Simulation summary

r2SCAN gives Zn diffusing along the (11-21)[1-100] STGB of hcp Ru (remark: this method missed its lab check) an activation energy including any defect formation (along [1-100]) of 3.19 eV, an activation energy including any defect formation (along [11-2-6]) of 3.19 eV, an activation energy in the easiest direction minus the bulk's of -1.52 eV and an activation energy in the easiest direction minus the bulk's, plus the segregation energy of -2.12 eV.